DFT results

Holes in Ba2GeO4 (P21/c) was studied in HSE06+SOC, where its highest power factor over relaxation time (900 K) equals 11 ×10¹⁰ W/(m K² s).

Within r2SCAN, Mn2IrSi (I-4m2) is found to have a field gradient Vzz (Ir) of 9.72 ×10²¹ V/m², a field gradient's asymmetry (Ir) of 0.40, a quadrupole coupling size (Ir) of 192 MHz and a highest NQR line (Ir) of 98.4 MHz.

Within r2SCAN, Sc4Ru2PtIn (R-3m) is found to have a field gradient Vzz (Pt) of 3.18 ×10²¹ V/m² and a field gradient's asymmetry (Pt) of 0.00.

Within r2SCAN, EuNi5 (P6/mmm) is found to have a width of hyperbolic range of 0.00 eV.

Ba$_{2}$AlGe (P2$_{1}$/m, No. 11) was studied in r2SCAN, where its nearest neighbours (Al–Ge) equals 2.66 Å and its nearest neighbours (Ba–Ge) equals 3.48 Å.

Co$_{3}$Ni (Cmmm, No. 65) was studied in r²SCAN+SOC, where its orbital moments (spins along c, Ni) equals 0.037 μB.

Within r2SCAN, the Mössbauer hyperfine parameters of 197Au in Cu$_{4}$Au (I4/m, No. 87) is found to have a quadrupole splitting (Au) of 0.32 mm/s, a field gradient Vzz (Au) of 2.98 ×10²¹ V/m² and a field gradient's asymmetry (Au) of 0.00.

NbCoRhPt (Pmmm, No. 47) was studied in r²SCAN+SOC, where its orbital moments (spins along c, Co) equals 0.035 μB and its orbital moments (spins along b, Nb) equals -0.008 μB.

Within r2SCAN, CaIr$_{3}$Sn$_{2}$ (P6/mmm, No. 191) is found to have a field gradient Vzz (Ir) of 9.32 ×10²¹ V/m² and a field gradient's asymmetry (Ir) of 0.18.

Within HSE06+SOC, free carriers (electrons) in ZnO (P3m1, No. 156) is found to have a Seebeck coefficient at 900 K (doping 1e+20 per cm³) of -103 μV/K.

Mn$_{4}$FeZnN$_{2}$ (P$\bar{6}$m2, No. 187) was studied in r²SCAN+SOC, where its magnetic anisotropy constant equals -0.43 MJ/m³ and its magnetic anisotropy energy equals -0.048 meV per magnetic atom.

Within HSE06, fluorite-type AmO$_{2}$ is found to have a calculated band gap of 0.66 eV.

Within r²SCAN+SOC, NbV$_{2}$Ir$_{3}$ (P4/mmm, No. 123) is found to have an orbital moments (spins along a, Nb) of -0.008 μB.

An Au interstitial defect in amorphous lanthanum-aluminum-oxygen (20 at.% La, 20 at.% Al and 60 at.% O) (averaged over sites, Fermi level at the valence band maximum, referenced to fcc Au) was studied in r2SCAN (remark: the same calculation in HSE06 failed its lab check; a learned potential made the glass), where its formation energy (charge +3) equals 0.74 eV, its formation energy (charge +2) equals 1.06 eV, its formation energy (charge +1) equals 1.23 eV, its formation energy (charge 0) equals 3.82 eV and its formation energy (charge -1) equals 5.59 eV.

Ta4FeAs (P4/mcc) was studied in r²SCAN+SOC, where its magnetic anisotropy constant equals 0.13 MJ/m³ and its magnetic anisotropy energy equals 0.079 meV per magnetic atom.

The Mössbauer hyperfine parameters of 197Au in Ca$_{5}$Au (Pnma, No. 62) was studied in r2SCAN, where its quadrupole splitting (Au) equals -1.71 mm/s, its field gradient Vzz (Au) equals -15.3 ×10²¹ V/m² and its field gradient's asymmetry (Au) equals 0.56.